DFT results

Ir<sub>2</sub>NbOs (P4/mmm, No. 123) by r2SCAN => calculated band gap 0.00 eV
BiF<sub>6</sub>Gd (Pmc2<sub>1</sub>, No. 26) by r2SCAN => magnetic moment 0.88 μB per atom
AuCaGePt<sub>2</sub> (P4/nmm, No. 129) by PBE => magnetic moment 0.00 μB per atom
Eu<sub>2</sub>NiO<sub>4</sub> (I4/mmm, No. 139) by r2SCAN+rVV10 => density 8.34 g/cm³, energy above competing phases -6 meV/atom, cohesive energy 5.66 eV/atom, states at Fermi level 1.03 per eV per atom